Computed values

Within DFT-LDA, the (11-20) surface of InGa3AsSb3 (R3m) (10.8 Å film) is found to have an electron affinity (EA) of 4.2 eV. Y substituting for Sn in Cu2ZnSnSe4 (I-42m) (1 in 4) was studied in HSE06 hybrid DFT (remark: doubtful: it includes the strain energy of another functional's geometry), where its energy of substitution equals -2.4 eV. YScHf2P4 (P2/m) was studied in TM, where its electronic density of states near the Fermi level (within about 0.4 eV) equals 0.333 states/eV per atom. Within HSE06 hybrid DFT, intermetallic Sr₂Ni₄Mg₃Zn₃ (Cmmm) is found to have a heat of formation of -0.1 eV per atom.